{"compound": "isolated Mo atom on 2×1-reconstructed Si(100) with each dimer atom capped by one H", "system": "including any reaction with the surface", "method": "r2SCAN+rVV10", "remark": "this method missed its lab check; an atom lies within the surface; it reacts with the surface, and a lower structure may well be missing", "binding energy against the free atom (positive if bound) [eV]": 3.42}
{"compound": "single Ta adatom on α-cristobalite SiO2(101) with 2.4 OSiMe3 and 2.4 OH per nm²", "system": "unreacted with the surface", "method": "HSE06+D3(BJ)//r2SCAN+rVV10", "remark": "the same calculation in r2SCAN+rVV10 missed its lab check; an atom lies within the surface; rests on an intact structure that is metastable against reacting with the surface", "binding energy against the free atom (positive if bound) [eV]": 0.86}